[PBEsol] Si: the Si(001) surface with 2 N and 2 H added, structure 6a254e: energy from the start = 0.12 eV